At the r2SCAN level, interstitial H in Gd2Ni2Al (space group Immm) shows a binding energy (BE) of one additional H atom of 0.47 eV, a ΔV_rel(H_i) of 3.1 Å³ and a change in total magnetic moment of the cell on adding one H atom of -0.03 μ_B. At the r2SCAN level, a H interstitial (H_i) in rhombohedral Ga4GeRh5 (space group R-3m, #166) shows a binding energy (BE) of one additional H atom of -1.07 eV, a ΔV_rel(H_i) of 4.2 Å³ and a change in total magnetic moment of the cell on adding one H atom of 0.00 μ_B.